With GGA-PBE, we obtain for ordered Sn0.625Ge0.375 (space group #215) a K_0 of 43 GPa. With GGA-PBEsol, we obtain for Co3Cu2 intermetallic (space group #164) (uniaxial [0001] strain of +3.6%) a net spin moment of 0.93 μB per atom. With r²SCAN, we obtain for In3GaTe3Se (space group #71) (uniaxial [100] strain of +1.6%) (remark: doubtful) an E_strained − E_unstrained of 1.793 meV/atom. Calculations on a two-dimensional crystal of GeWTe3 (in the GeCrTe3 lattice) with GGA-PBEsol yield an average distance from each atom to its closest neighbor of 2.566 Å, a separation of the outermost nuclei along the surface normal of 3.516 Å and an average W-site bond length (6 nearest neighbors) of 2.780 Å. With GGA-PBE, we obtain for full-Heusler FeCo2In ([111] axis strained by +2%, remaining dimensions unchanged) a mean Fermi speed of 5.203 10⁵ m/s and a maximum atom-resolved spin moment of 2.879 Bohr magnetons. Calculations on Ru6PbGe (space group P-6m2) with r²SCAN yield a net spin moment of 0.60 μB per atom. With PET-OMAD-S (machine-learned potential), we obtain for YSc2InN4 (yttrium scandium indium nitride) (space group #25) (ε_biax = +2% in the (001) plane) an E_strained − E_unstrained of 11.42 meV/atom and an average in-plane stress (tensile positive) of 7.257 GPa. Calculations on alpha-Ga2O3 (uniaxial [0001] strain of -1%) with PET-OMAD-S (machine-learned potential) yield an E_strained − E_unstrained of 0.760 meV/atom and a uniaxial tensile stress (negative in compression) of -2.561 GPa.